Computed values

Compound & Space group & System & Functional & Remark & Result \\
\hline
Mo (molybdenum) & - & substitutional tantalum, 1/32 substitution & PBE & - & average DOS within approximately ±0.4 eV of the Fermi level 0.624 states/eV per atom \\
Mo3Sb7 (molybdenum antimonide) & Im-3m & arsenic incorporated on the antimony sublattice (4-fold site), 3.57% As-doped & PBE & doubtful & average DOS within approximately ±0.4 eV of the Fermi level 0.720 states/eV per atom \\
C49 zirconium disilicide & - & gallium incorporated on the silicon sublattice (next to 4 Si and 4 Zr), +1.2% biaxial strain in the (001) plane, 1/20 doping & PBE & - & average DOS within approximately ±0.4 eV of the Fermi level 0.228 states/eV per atom \\
Nb2W2Se5Te3 & P3m1 & - & LDA & - & average DOS within approximately ±0.4 eV of the Fermi level 0.428 states/eV per atom \\
Ti2PtNiSi4 & Pm & - & PBE & - & average DOS within approximately ±0.4 eV of the Fermi level 0.441 states/eV per atom \\
WMoAl10 & P312 & neutral tungsten-on-aluminum antisite defect (site 5 of 5), 36-atom supercell & PBE & - & average DOS within approximately ±0.4 eV of the Fermi level 0.263 states/eV per atom \\
FePtNi6 & Fm-3m & - & PBEsol & - & average DOS within approximately ±0.4 eV of the Fermi level 1.158 states/eV per atom; degree of spin polarisation around EF -55.97 %; Hill shear modulus 105.7 GPa; VRH-averaged elastic modulus E 275.4 GPa; highest phonon frequency at q = 0 for the cell used in the calculation 300.5 cm-1; largest atomic spin magnetic moment 2.969 μ_B \\
TiVP2Te6 & C2 & selenium incorporated on the phosphorus sublattice, 16.7% Se-doped & rVV10 & - & average DOS within approximately ±0.4 eV of the Fermi level 0.598 states/eV per atom; degree of spin polarisation around EF 23.38 %; total spin magnetic moment of the cell 5.457 μ_B; largest atomic spin magnetic moment 1.867 μ_B \\
HfTiC2 & R-3m & - & r2SCAN+rVV10 & - & average DOS within approximately ±0.4 eV of the Fermi level 0.135 states/eV per atom \\
PdCu3 & R-3m & zinc incorporated on the palladium sublattice, 25% Zn-doped, under -1% (111) epitaxial strain & WC & - & average DOS within approximately ±0.4 eV of the Fermi level 0.290 states/eV per atom \\
WN & P63mc & neutral N interstitial, 36-atom cell & r²SCAN & - & average DOS within approximately ±0.4 eV of the Fermi level 0.493 states/eV per atom \\
HfZrH4 & Imma & - & r²SCAN & - & average DOS within approximately ±0.4 eV of the Fermi level 0.198 states/eV per atom \\
ZrSnTe4 & - & neutral vacant tellurium site (next to 2 Sn and 1 Zr) in a sheet, 36-atom supercell & PBEsol & - & average DOS within approximately ±0.4 eV of the Fermi level 0.402 states/eV per atom \\
cubic scandium dodecaboride & - & - & PW91 & doubtful & average DOS within approximately ±0.4 eV of the Fermi level 0.080 states/eV per atom \\
VCoSi & Pnma & - & r²SCAN & - & average DOS within approximately ±0.4 eV of the Fermi level 0.618 states/eV per atom \\
TiNbO4 & F222 & - & PBEsol+U & doubtful & average DOS within approximately ±0.4 eV of the Fermi level 0.238 states/eV per atom; degree of spin polarisation around EF 61.36 % \\